DFT results

[DFT-r2SCAN] Al5CuZr2 in Pbam: volume = 17 Å³ per atom